Relaxed structures from a DFT study of the aqueous cleavage of the In-N bond of In(NH2)2(NH3)-NHIn(NH2)2(NH3) (a cluster model of InN) by HF with H3O⁺; 3 further explicit waters, its parts already together

They can include metastable forms and fragments. Learned potentials proposed many of the starting structures.

The reactants' complex (1 F, 25 H, 2 In, 7 N and 4 O atoms, charge +1, singlet), relaxed in B3LYP-D4 in a continuum of water:
39
pbc="F F F"
N -0.505 2.177 -2.349
In -0.911 0.078 -1.378
N -1.262 -1.955 -0.342
N -3.216 0.279 -1.759
N 1.314 -0.233 -1.125
In 2.161 -0.034 0.847
N 0.618 0.393 2.372
N 1.9 -2.278 1.331
N 2.265 2.283 0.512
F -0.666 -2.101 2.451
O -2.717 -0.413 2.222
O -0.937 -0.828 -3.327
O -1.302 1.13 0.47
O 4.185 0.05 1.318
H 0.042 2.091 -3.21
H 0.02 2.79 -1.719
H -2.236 -2.253 -0.43
H -0.699 -2.673 -0.805
H -3.489 1.243 -1.969
H -3.527 -0.297 -2.546
H -3.756 -0.008 -0.94
H 1.798 0.41 -1.757
H 0.927 0.938 3.178
H -0.122 0.907 1.854
H 2.606 -2.627 1.983
H 1.939 -2.872 0.499
H 2.606 2.785 1.336
H 2.885 2.529 -0.264
H 1.521 -1.168 -1.488
H 1.341 2.662 0.288
H -1.029 -1.987 0.667
H -1.367 2.67 -2.594
H -2.012 -1.088 2.387
H 0.182 -0.491 2.685
H -0.036 -1.068 -3.588
H 4.511 -0.829 1.562
H -1.716 1.986 0.287
H -2.279 0.196 1.571
H 0.966 -2.395 1.771

The products' complex (1 F, 25 H, 2 In, 7 N and 4 O atoms, charge +1, singlet), relaxed in B3LYP-D4 in a continuum of water:
39
pbc="F F F"
N 2.027 0.452 1.054
In 2.464 1.014 -1.135
N 0.359 1.965 -1.218
N 1.471 -0.991 -1.719
N 3.202 3.093 -0.318
In -1.749 -1.036 0.791
N -2.361 -1.851 2.893
N -3.821 0.045 0.751
N -2.9 -2.897 -0.02
F -0.057 -2.307 0.923
O -1.298 -0.386 -1.193
O 2.702 1.644 -3.169
O 4.411 0.157 -0.879
O -0.774 0.656 1.653
H 2.305 -0.515 1.236
H 1.017 0.531 1.3
H 0.155 2.557 -0.409
H 0.245 2.543 -2.052
H 1.68 -1.248 -2.686
H 0.441 -0.91 -1.619
H 1.774 -1.767 -1.127
H 2.527 3.557 0.296
H -2.177 -1.173 3.637
H -1.823 -2.692 3.119
H -4.134 0.212 -0.208
H -3.76 0.959 1.207
H -2.338 -3.743 0.1
H -3.796 -3.064 0.447
H 4.07 2.994 0.214
H -3.097 -2.812 -1.021
H -0.357 1.214 -1.245
H 2.552 1.035 1.71
H -2.021 -0.591 -1.803
H -3.351 -2.103 2.958
H 3.56 1.34 -3.499
H -0.872 0.648 2.615
H 4.893 0.209 -1.718
H 3.396 3.737 -1.089
H -4.566 -0.475 1.223

An intermediate (1 F, 25 H, 2 In, 7 N and 4 O atoms, charge +1, singlet), relaxed in B3LYP-D4 in a continuum of water:
39
pbc="F F F"
N 0.831 3.501 -0.338
In 0.348 1.458 -1.413
N 2.434 0.719 -0.697
N -1.743 2.387 -1.992
N -0.573 0.725 0.478
In -0.102 -1.244 1.366
N 0.488 -3.195 2.509
N -0.644 -0.479 3.508
N 0.715 -2.264 -0.515
F 1.906 -0.579 1.767
O -2.585 -1.257 -1.586
O -0.152 -0.382 -2.434
O 1.234 2.379 -3.135
O -2.094 -1.968 1.001
H -0.012 3.996 -0.034
H 1.339 4.133 -0.962
H 3.111 1.483 -0.635
H 2.37 0.27 0.233
H -1.709 2.857 -2.9
H -2.452 1.652 -2.061
H -2.089 3.071 -1.314
H -0.387 1.428 1.199
H -0.21 -3.469 3.206
H 0.606 -3.994 1.88
H -1.398 -1.028 3.929
H 0.155 -0.525 4.146
H 0.48 -1.678 -1.34
H 1.73 -2.39 -0.491
H -1.589 0.746 0.352
H 0.301 -3.188 -0.658
H 2.825 0.033 -1.347
H 1.413 3.374 0.494
H -2.408 -1.535 -0.648
H 1.374 -3.073 3.005
H 0.019 -0.32 -3.384
H -2.138 -2.93 1.098
H 1.273 1.731 -3.853
H -1.708 -0.94 -1.929
H -0.958 0.495 3.496

The reactants' complex (1 F, 25 H, 2 In, 7 N and 4 O atoms, charge +1, singlet), relaxed in B3LYP-D4 in a continuum of water:
39
pbc="F F F"
N -1.591 1.965 1.09
In 0.549 1.265 1.645
N 2.637 0.367 2.118
N 1.458 3.342 1.102
N 0.763 0.55 -0.435
In -0.794 -0.796 -1.291
N 0.302 -0.636 -3.379
N 0.534 -2.625 -0.808
N -2.21 -2.185 -2.547
F 1.716 -2.277 1.727
O -2.009 0.942 -1.662
O -0.241 -0.772 2.302
O 0.324 2.015 3.62
O -1.927 -1.396 0.467
H -1.841 1.684 0.123
H -2.285 1.553 1.718
H 3.379 0.696 1.496
H 2.536 -0.656 1.99
H 0.873 3.861 0.442
H 1.568 3.932 1.931
H 2.383 3.255 0.671
H 0.795 1.373 -1.043
H 1.206 -0.162 -3.302
H -0.258 -0.097 -4.045
H -0.013 -3.489 -0.77
H 1.268 -2.775 -1.504
H -3.003 -2.496 -1.98
H -1.74 -3.027 -2.89
H 1.679 0.107 -0.546
H -2.597 -1.706 -3.365
H 2.945 0.541 3.077
H -1.694 2.98 1.162
H -0.966 -1.031 1.627
H 0.481 -1.547 -3.81
H 0.511 -1.427 2.122
H -2.719 -0.843 0.531
H -0.096 1.339 4.171
H -2.919 0.688 -1.873
H 0.998 -2.513 0.117
